First-principles data

At the r2SCAN+rVV10 level, a free-standing Hf$_{0.5}$Zr$_{0.5}$O$_{2}$ slab (parent phase: polar orthorhombic Pca21, orientation: (011), cation layers: 8) (polar axis c, Hf and Zr in alternate planes, with 1 × (O replaced by N on the positive face and O replaced by F on the negative face) per 37 Å² cell) (remark: not checked against measurements) shows a surface stress along the cell's 5.25 Å edge (positive if tensile) of -0.34 N/m, a surface stress perpendicular to the cell's 5.25 Å edge (positive if tensile) of 3.98 N/m and a magnitude of the shear surface stress along the cell's 5.25 Å edge of 0.30 N/m.